compound; symmetry; method; result
CoCu2Al4; R-3m; r²SCAN; "electronic density of states near the Fermi level (within about 0.4 eV) 0.390 states/eV per atom; spin polarization near E_F -25.22 %; max. atomic spin moment m_s 1.103 μB"
Ca1 Mg1 Pd1; Pnma; HSE; electronic density of states near the Fermi level (within about 0.4 eV) 0.345 states/eV per atom